Simulation summary

MnSn3S6 (space group P21/m) was studied in DFT-r2SCAN, where its rate of change of the band gap with pressure equals 25.4 meV/GPa, its calculated derivative of the band gap with respect to ln V equals -1.03 eV, its d ln M/d ln V equals 0.07 and its bulk modulus under hydrostatic loading equals 40.6 GPa.

C12H6N4 (space group P-1) was studied in r²SCAN+rVV10, where its rate of change of the band gap with pressure equals -76.0 meV/GPa, its calculated derivative of the band gap with respect to ln V equals 0.84 eV, its calculated direct band gap deformation potential ∂E_g,dir/∂ln V equals 0.61 eV and its bulk modulus under hydrostatic loading equals 11.0 GPa.

Within r²SCAN+rVV10, C10H11ClN2O2S (space group P-1) is found to have a rate of change of the band gap with pressure of -75.1 meV/GPa, a calculated derivative of the band gap with respect to ln V of 0.86 eV, a calculated direct band gap deformation potential ∂E_g,dir/∂ln V of 0.76 eV and a bulk modulus under hydrostatic loading of 11.4 GPa.

AgCu3In4Te8 (space group P1) was studied in r²SCAN+rVV10, where its rate of change of the band gap with pressure equals 63.7 meV/GPa, its calculated derivative of the band gap with respect to ln V equals -3.20 eV and its bulk modulus under hydrostatic loading equals 50.2 GPa.

La2NiGaO6 (space group C2/m) was studied in r²SCAN+U, where its rate of change of the band gap with pressure equals -23.6 meV/GPa, its calculated derivative of the band gap with respect to ln V equals 3.87 eV, its calculated direct band gap deformation potential ∂E_g,dir/∂ln V equals 0.83 eV, its d ln M/d ln V equals 1.41 and its bulk modulus under hydrostatic loading equals 164 GPa.

Within DFT-r2SCAN, FrGa3 (space group I-4m2) is found to have a rate of change of the band gap with pressure of 38.5 meV/GPa, a calculated derivative of the band gap with respect to ln V of -1.31 eV, a calculated direct band gap deformation potential ∂E_g,dir/∂ln V of -2.29 eV and a bulk modulus under hydrostatic loading of 34.0 GPa.

Within DFT-r2SCAN, Bi2Cu(SeO3)4 (space group P21/c) is found to have a rate of change of the band gap with pressure of 12.4 meV/GPa, a calculated derivative of the band gap with respect to ln V of -0.42 eV, a calculated direct band gap deformation potential ∂E_g,dir/∂ln V of -0.86 eV, a d ln M/d ln V of 0.11 and a bulk modulus under hydrostatic loading of 33.9 GPa.

Al2W3O12 (aluminum tungstate) (space group Pbcn) was studied in DFT-r2SCAN, where its rate of change of the band gap with pressure equals 30.3 meV/GPa, its calculated derivative of the band gap with respect to ln V equals -1.60 eV and its bulk modulus under hydrostatic loading equals 52.8 GPa.

RbC2N2I3 (space group Pmmn) was studied in r²SCAN+rVV10, where its rate of change of the band gap with pressure equals 11.7 meV/GPa, its calculated derivative of the band gap with respect to ln V equals -0.12 eV, its calculated direct band gap deformation potential ∂E_g,dir/∂ln V equals -1.31 eV and its bulk modulus under hydrostatic loading equals 10.6 GPa.

Ba3Si4 (space group P42/mnm) was studied in DFT-r2SCAN, where its rate of change of the band gap with pressure equals -57.5 meV/GPa, its calculated derivative of the band gap with respect to ln V equals 2.05 eV, its calculated direct band gap deformation potential ∂E_g,dir/∂ln V equals 2.05 eV and its bulk modulus under hydrostatic loading equals 35.7 GPa.

Within r²SCAN+U, ZnCoTe3O8 (space group C2) is found to have a rate of change of the band gap with pressure of -99.2 meV/GPa, a calculated derivative of the band gap with respect to ln V of 5.07 eV, a calculated direct band gap deformation potential ∂E_g,dir/∂ln V of 5.09 eV, a d ln M/d ln V of 0.01 and a bulk modulus under hydrostatic loading of 51.2 GPa.

ZnMn2O4 (zinc manganite) (space group Cm) was studied in r²SCAN+U, where its rate of change of the band gap with pressure equals 2.6 meV/GPa, its calculated derivative of the band gap with respect to ln V equals -0.45 eV, its calculated direct band gap deformation potential ∂E_g,dir/∂ln V equals 0.16 eV, its d ln M/d ln V equals 0.25 and its bulk modulus under hydrostatic loading equals 171 GPa. When ZnMn2O4 (I41/amd) is measured, the bulk modulus is 197 GPa.